Simulation summary

When one Ti adatom on the Au(111) surface biaxially compressed by 1.5% is calculated with r2SCAN+rVV10, the distance to the closest Au atom at the transition state for the easiest surface hop is 2.55 Å, the elevation above the unadsorbed surface's outermost atom at the activated state of the easiest hop is 1.92 Å, the atoms-in-molecules (AIM) charge at the saddle point of the minimum-barrier hop is 1.21 e and the adatom local spin magnetic moment, magnitude, by Hirshfeld analysis at the saddle of the minimum-barrier hop is 1.86 Bohr magnetons.